First-principles data

compound & symmetry & system & theory & remark & substitution energy [eV] \\
\hline
monoclinic ordered Sn$_{0.5}$Ge$_{0.25}$Si$_{0.25}$O$_{2}$ & C2/m & Bi$_{Sn}$ center, 1 in 6 & rSCAN & doubtful: it includes the strain energy of another functional's geometry & 4.00 \\
hexagonal TaMoSe$_{4}$ & P$\bar{6}$m2 & As$_{Se}$ center (next to 3 Mo), 1 in 16 & r2SCAN meta-GGA & doubtful: it includes the strain energy of another functional's geometry & 1.50 \\
trigonal CaMg$_{2}$Bi$_{2}$ & P$\bar{3}$m1 & Li$_{Mg}$ center, 1 in 12 & GGA-PBEsol & - & 0.05 \\
trigonal InAuSb$_{2}$ & P3m1 & Hg$_{Au}$ center, 1 in 9 & SevenNet-0 (machine-learned potential) & - & 0.04 \\
monoclinic ordered Ge$_{2.5}$Si$_{0.5}$N$_{4}$ & Pm & Bi$_{Ge}$ center (site 1 of 5), 1 in 10 & r2SCAN+D3(BJ)-ATM & - & 5.16 \\
cubic Li$_{3}$Au & Fm$\bar{3}$m & Mg$_{Li}$ center (next to 8 Li), 1 in 24 & r2SCAN meta-GGA & doubtful: it includes the strain energy of another functional's geometry & 0.01 \\
BeCl2 & C2/c & Br substituting for Cl, 1 in 20 & MACE-MPA-0+D3(BJ) (machine-learned potential) & - & 0.52 \\
NaFeO2 & C2/m & Ca substituting for Na, 1 in 8 & GGA-PBE & - & -2.33 \\
trigonal In$_{2}$GaP$_{3}$ & P3m1 & Mg$_{In}$ center (site 2 of 2), 1 in 8 & DFT-LDA & doubtful: it includes the strain energy of another functional's geometry & 0.14 \\
trigonal SnSi$_{2}$CGe$_{2}$ & P3m1 & P$_{Ge}$ center (3-fold site), under -2% of biaxial strain in the (0001) plane (on the ordered crystal's own axes), 1 in 8 & DFT-LDA & doubtful: it includes the strain energy of another functional's geometry & 0.02 \\
trigonal ordered Ga$_{0.5}$Al$_{0.5}$As & P3m1 & Pb$_{Ga}$ center (site 2 of 3), 1 in 9 & PET-OMat-S (machine-learned potential) & - & 1.48 \\
gallium monoselenide & - & I$_{Se}$ center in a sheet, 1 in 18 & r2SCAN meta-GGA & doubtful & 2.08 \\
monoclinic TaNb$_{2}$AsP$_{2}$ & Cm & S$_{P}$ center (site 3 of 4), 1 in 12 & revTPSS & doubtful: it includes the strain energy of another functional's geometry & -0.06 \\
hexagonal ordered InGa$_{0.5}$Al$_{0.5}$O$_{3}$ & P$\bar{6}$m2 & Pb$_{In}$ center, 1 in 6 & r2SCAN meta-GGA & doubtful: it includes the strain energy of another functional's geometry & 2.96 \\
hexagonal SnMoS$_{4}$ & P$\bar{6}$m2 & Bi$_{Sn}$ center, under -2% of biaxial strain in the (0001) plane, 1 in 4 & vdW-DF-cx & doubtful: it includes the strain energy of another functional's geometry & 1.38 \\
monoclinic ordered Zr$_{0.5}$Ti$_{0.5}$O$_{2}$ & C2/m & Nb$_{Ti}$ center, 1 in 6 & SevenNet-0 (machine-learned potential) & - & 1.28 \\
tetragonal SrPd$_{2}$Ge$_{2}$ & I4/mmm & Y$_{Sr}$ center, 1 in 5 & GGA-PBEsol & doubtful: it includes the strain energy of another functional's geometry & -0.21 \\
trigonal In$_{2}$GaAl$_{3}$N$_{6}$ & P3m1 & Hg$_{Al}$ center (site 2 of 3), 1 in 9 & PET-OMat-S (machine-learned potential) & - & 5.64 \\
platinum ditelluride & - & Bi$_{Pt}$ center in a sheet, 1 in 12 & SevenNet-l3i5 (machine-learned potential) & - & 1.21 \\
tetragonal ordered PbS$_{0.5}$Se$_{0.5}$ & P4mm & Ag$_{Pb}$ center (next to 2 S and 4 Se), 1 in 16 & MACE-MPA-0 (machine-learned potential) & - & 1.01 \\
monoclinic ordered Ga$_{1.5}$Al$_{0.5}$O$_{3}$ & Cm & Si$_{Ga}$ center (site 2 of 3), 1 in 9 & PET-OMat-S (machine-learned potential) & - & -1.37 \\
Ga2AlN2P & P3m1 & C substituting for N (site 4 of 4), 1 in 12 & SevenNet-0 (machine-learned potential) & - & 1.27 \\
layered hexagonal AlN & P63/mmc & Si substituting for Al, 1 in 16 & PET-MAD-S 1.6 (machine-learned potential) & - & 1.49 \\
CuAu-ordered copper indium selenide & - & Pb$_{In}$ center, 1 in 8 & DFT-LDA & doubtful: it includes the strain energy of another functional's geometry & 1.11 \\